DFT results

monoclinic Pd8Sn3 [C2/m], uniaxially strained by +4.5% along [100] / DFT-r2SCAN / energy difference ΔE with respect to the unstrained lattice: 6.619 meV atom⁻¹ / uniaxial normal stress (compression negative): 2.900 GPa
Mg3PbH2 [Cmcm] / HISS / atomic volume: 16.0 Å^3/atom
tetragonal Co3Cu5 [P4/mmm] / DFT-PBEsol / heat of formation: 0.14 eV per atom
tetragonal tantalum(V) oxide (Ta2O5) [I4/mmm] / DFT (LDA) (remark: doubtful: it includes the strain energy of another functional's geometry) / heat of formation: -2.97 eV per atom; vs measured: Ta2O5 (β): formation enthalpy = -489 kcal/mol, or -3.029 eV/atom (powder, 298.15 K, combustion bomb calorimetry)
Ru2PdNi3GeSi2 [Ama2], at 3 GPa / PET-OMat-S (machine-learned potential) / atomic volume: 12.5 Å^3/atom
tetragonal ordered Cs0.5Rb0.5MgSb0.75As0.25 [I4mm] / DFT-HSE06 / mass density: 3.921 g/cm^3 / ⟨dNN⟩: 3.124 Å / lattice parameter a: 6.856 Å / unit-cell parameter c: 17.55 Å / average of the 8 shortest interatomic distances from the Rb site: 3.759 Å
trigonal La2N3 [P-3m1] / DFT-PBEsol / density of electronic states g(E) within roughly 0.2 eV on either side of the Fermi level: 1.342 states/eV per atom
RuPtNi2Ge2 [P4mm] / r2SCAN+rVV10 (remark: doubtful: it includes the strain energy of another functional's geometry) / heat of formation: -0.26 eV per atom
orthorhombic Sr3SnTe4 [Pmm2] / DFT-HSE06 / atomic volume: 36.6 Å^3/atom
rhombohedral ordered Cd0.8Zn0.2S [R3m], (0001) in-plane biaxial strain of +1.6% / DFT-r2SCAN / strain component in the direction normal to (0001): -1.346 %
tetragonal Zr5Cu3 [P4/mmm] / MS-PBEl / atomic volume: 18.7 Å^3/atom
tetragonal Sc2PdCu [P4/mmm] / DFT-PBEsol / atomic volume: 17.0 Å^3/atom
BaAu [Pnma] / DFT-PBEsol / heat of formation: -0.67 eV per atom
orthorhombic Ag7Al [Fmmm], [010]–[100] shear strain: +1.5% / GFN1-xTB (tight binding) / energy difference ΔE with respect to the unstrained lattice: 0.447 meV atom⁻¹ / shear stress component: 0.491 GPa
rhombohedral magnesium hexafluorostannate (MgSnF6) [R-3] / DFT-PBEsol (remark: doubtful: two programs disagree under PBEsol) / Poisson's ratio (Voigt–Reuss–Hill average): -0.001
triclinic C7H6N4O [P-1] / r2SCAN+D3(BJ) / heat of formation: 0.07 eV per atom
monoclinic ordered InP0.375Sb0.625 [Cm], Cm atomic arrangement with 54% mixed pairs / DFT-r2SCAN / heat of formation: -0.26 eV per atom
tetragonal Gd3HfO [P-4m2] / DFT-r2SCAN / compression modulus: 68 GPa
monoclinic Na6CrFeSi2C2O14 [Pm] / r2SCAN+rVV10 (remark: not the ground state) / calculated Eg: 1.48 eV
tetragonal Ni4Cu5 [I4/mmm] / HISS / calculated Eg: 0.00 eV
cubic Ba2IrO6 [Fm-3m], (110) in-plane biaxial strain of +4.5% / r2SCAN+SOC / atomic volume: 16.0 Å^3/atom
CaIrGa6 [P4/mmm] / DFT-PBEsol / density of electronic states g(E) within roughly 0.2 eV on either side of the Fermi level: 0.340 states/eV per atom
monoclinic C4O2Se4 [P21/c], under 3 GPa pressure / BEEF-vdW / atomic volume: 17.7 Å^3/atom
rhombohedral Ba6Tc2N6O [R-3] / DFT-HSE06 / heat of formation: -0.90 eV per atom
tetragonal Mn3FePd4 [P4/mmm] / rVV10 (remark: not the ground state) / lowest Γ-point phonon frequency excluding acoustic modes (imaginary reported as negative): 66.32 cm^-1
tetragonal Hf3Sc3Ru4Ir2 [P4/mmm] / DFT-PBEsol / atomic volume: 16.3 Å^3/atom
trigonal Nb3WSi2C6 [P3m1] / DFT-r2SCAN / lattice parameter a: 3.235 Å / unit-cell parameter c: 16.82 Å / mass density: 6.432 g/cm^3 / ⟨dNN⟩: 1.986 Å / distance from carbon to the closest atom in its first coordination shell: 1.891 Å / d_max from C to its first coordination shell: 2.117 Å
monoclinic Sr2ZnGeN [P21/m] / DFT-PBEsol / lattice parameter a: 7.118 Å / unit-cell parameter b: 3.758 Å / unit-cell parameter c: 8.944 Å / mass density: 4.808 g/cm^3 / ⟨dNN⟩: 2.280 Å / conventional unit-cell parameter β: 109.1 degrees
Hg2SnGeSb3P [P1], at 4 GPa / DFT-HSE06 (remark: doubtful) / calculated Eg: 0.34 eV
rhombohedral NaBrF2 [R-3m], (0001) in-plane biaxial strain of -1.2% / DD-RSH-CAM / calculated smallest direct gap: 5.967 eV / median energy of optical excitations: 14.52 eV
monoclinic ordered CsPt2Se0.5S2.5 [Cm] / PET-OMat-S (machine-learned potential) / Voigt–Reuss–Hill shear modulus: 13.76 GPa / VRH-averaged elastic modulus E: 35.34 GPa / Poisson's ratio (Voigt–Reuss–Hill average): 0.284 / longitudinal sound speed in the polycrystalline material: 2.641 km/s / S-wave velocity of the polycrystalline material: 1.450 km/s / Debye characteristic temperature from elastic data: 160.0 K
monoclinic HgGeZn2Te4 [C2/m], constrained to the HgSnZn2Te4 lattice / DFT-r2SCAN / calculated Eg: 0.00 eV